Calculated properties

We ran B2GP-PLYP-D3(BJ)//ωB97X-D3(BJ) on the electron-induced loss of a singly charged chlorine cation from gas-phase CoCl2(PH3) leaving neutral CoCl(PH3) and 2 free electrons (remark: not checked against measurements) and found that its thermochemical threshold at 0 K is 15.91 eV.